DFT results

[LAK on r2SCAN geometries] amorphous InGaZnO4 of low density (4.75 g/cm³), In atom (with a share of the trapped electrons; neighbours O at 2.14, 2.19, 2.19 and 2.36 Å; nearest metal Ga at 2.74 Å; 3.66 Å from the defect) at interstitial H (charge -1; as a hydroxyl; nearest metals In at 2.7 Å, In at 2.8 Å, In at 2.8 Å, Ga at 2.8 Å and Ga at 2.9 Å) (remark: such values missed their lab check, which had only other elements; a learned potential made the glass; it may ionize in a larger cell; metals trap two of the electrons, and in HSE06 such forms are almost never as stable as charge +1; includes a lasting rearrangement of the glass): QCC C_Q for In-115 = -197 MHz, electric field gradient asymmetry parameter = 0.49